Co2Ni2In2BiSb in Pm | OFR2 | calculated band gap: 0.00 eV
CaSnZn2O4 in P2/m | hybrid DFT (HSE06) | calculated band gap: 1.07 eV
Sr2Te3 in P-1 | HISS | calculated band gap: 1.60 eV
ErLi2Au3 in P4/mmm | hybrid DFT (HSE06) (remark: not the ground state) | calculated band gap: 0.00 eV
Ti3Mo4 in I4/mmm | r2SCAN+D3(BJ)-ATM+SOC | calculated band gap: 0.00 eV
RhSn2 in Cmce, uniaxially strained by +1% along [100] | hybrid DFT (HSE06) | calculated band gap: 0.00 eV; vs measured: unstrained RhSn2 (C16, I4/mcm): band gap 0 eV (a metal, no gap)
chalcopyrite ZnSiP2 in I-42d, under biaxial strain of -2.4% in the (110) plane, other dimensions fixed | evGW0@r2SCAN | calculated band gap: 1.80 eV; vs measured: unstrained ZnSiP2 (chalcopyrite, I-42d): band gap 2.07 eV (pseudodirect)
CdGeP2 chalcopyrite | LAK | calculated band gap: 1.41 eV; vs measured: band gap 1.72 eV (chalcopyrite, 298 K, direct)
Co4Pd3Ni3 in P3m1, uniaxially strained by +2% along [11-20] | vdW-DF2 | calculated band gap: 0.00 eV
Mg2STe in I-42d | DFT-LDA | calculated band gap: 2.48 eV
Fe7Co in I4/mmm | hybrid DFT (HSE06) | calculated band gap: 0.00 eV
Ba2LuBiAu2Te6 in C2/m | DFT (r2SCAN) | calculated band gap: 0.94 eV
InGaB2As4 in P1, ε_biax = +0.75% in the (001) plane | GW (G0W0@HSE06) | calculated band gap: 0.76 eV
SrIn in Cmcm | hybrid DFT (HSE06) | calculated band gap: 0.00 eV
HfTi2S4Se2 in P-3m1, on the lattice of HfZr2S4Se2 | HSE06+D3(BJ) | calculated band gap: 1.05 eV
CrTa4NbB6 in P2/m, on the lattice of CrTa4NbC6 | DFT (PBEsol) | calculated band gap: 0.00 eV
insizwaite (PtBi2) | HSEsol | calculated band gap: 0.00 eV; vs measured: band gap 0 eV (β, a metal, no gap)
Al3Sb2As in Cmcm, +2.4% [001] uniaxial strain, lateral dimensions fixed | hybrid DFT (HSE06) | calculated band gap: 0.00 eV
γ′-Ni3Al in Pm-3m, uniaxially strained by -1.6% along [111] | hybrid DFT (HSE06) | calculated band gap: 0.00 eV; vs measured: unstrained Ni3Al (Cu3Au type, Pm-3m): band gap 0 eV (a metal, no gap)
C4H6N4O3S2 in P-1 | HSE06+D3 | calculated band gap: 4.52 eV
Hf2Pd2SiGe3 in Amm2 | r2SCAN+rVV10 | calculated band gap: 0.00 eV
CCl3F3Pb in C2/m | HSE06+D3 | calculated band gap: 3.84 eV
ZrS2, sheet | rev-vdW-DF2 | calculated band gap: 1.12 eV
rhombohedral Bi in R-3m | hybrid DFT (HSE06) | calculated band gap: 0.00 eV; vs measured: smallest direct gap 0.01 eV (0 K, L-point gap of a semimetal, indirect band overlap)